Calculated properties

PBE-D4 run on SiO2 molecular sieve with the ATO structure at 2 bar and 340 K, 10% CF4/N2 mixture, pressure swing down to 0.02 bar finished: gravimetric working capacity = 0.310 mmol/g
PBE-D4 run on AlPO4 with the CAN topology at 360 K and 3 bar, 10% CF4/N2 mixture, pressure swing down to 0.02 bar finished: gravimetric working capacity = 0.472 mmol/g